DFT results

CaPtIrO$_{6}$ [P$\bar{3}$1c]
functional: r²SCAN
quadrupole coupling size (Ir): 216 MHz
highest NQR line (Ir): 108 MHz

Sr$_{2}$Cu$_{4}$AuSb$_{3}$ [P$\bar{4}$m2]
functional: r²SCAN
quadrupole coupling size (Au): 305 MHz
highest NQR line (Au): 152 MHz

V$_{2}$AuAl [I4/mmm]
functional: r²SCAN
quadrupole coupling size (Au): 346 MHz
highest NQR line (Au): 173 MHz

Mg2Ag5Au [Pbam]
functional: r²SCAN
quadrupole coupling size (Au): 108 MHz
highest NQR line (Au): 57.3 MHz

Ca2Rh3AuSn4 [P-4m2]
functional: r²SCAN
quadrupole coupling size (Au): 154 MHz
highest NQR line (Au): 77.2 MHz

KAuSe [Cmcm]
functional: r2SCAN+rVV10
quadrupole coupling size (Au): 629 MHz
highest NQR line (Au): 315 MHz

Tl$_{2}$BiSbTe$_{4}$ [P2/m]
functional: r2SCAN+rVV10
quadrupole coupling size (Sb): 10.8 MHz
highest NQR line (Sb): 2.94 MHz

Ba$_{2}$Au$_{4}$In$_{2}$Ga [I4/mmm]
functional: r²SCAN
quadrupole coupling size (Au): 369 MHz
highest NQR line (Au): 187 MHz

LuAuGe [P6$_{3}$mc]
functional: r²SCAN
quadrupole coupling size (Au): 130 MHz
highest NQR line (Au): 65.2 MHz

TiIrIn [C2/m]
functional: r²SCAN
quadrupole coupling size (Ir): 604 MHz
highest NQR line (Ir): 304 MHz

RbAuSe [Cmcm]
functional: r2SCAN+rVV10
quadrupole coupling size (Au): 644 MHz
highest NQR line (Au): 322 MHz

LaAu$_{2}$Ga$_{3}$ [P6/mmm]
functional: r²SCAN
quadrupole coupling size (Au): 178 MHz
highest NQR line (Au): 88.8 MHz

La2Ir3AuSb4 [P-4m2]
functional: r²SCAN
quadrupole coupling size (Au): 130 MHz
highest NQR line (Au): 64.8 MHz

Ir2ZrSn [P63/mmc]
functional: r²SCAN
quadrupole coupling size (Ir): 446 MHz
highest NQR line (Ir): 223 MHz

Ti$_{2}$AuAl$_{3}$ [P6$_{3}$/mmc]
functional: r²SCAN
quadrupole coupling size (Au): 49.7 MHz
highest NQR line (Au): 24.8 MHz

SrAu$_{2}$Ga$_{2}$Sn [P$\bar{3}$m1]
functional: r²SCAN
quadrupole coupling size (Au): 200 MHz
highest NQR line (Au): 100 MHz